Formula & Space group & Theory & Hole mass in the heaviest direction [mₑ] & Holes' distance to the next band at their edge [eV] & Electrons' least distance to the next band, among the states near their edge [eV] & Holes' least distance to the next band, among the states near their edge [eV] \\
\hline
CsPbI3 & Cmcm & r2SCAN+rVV10 & 0.87 & 0.37 & 0.01 & 0.27 \\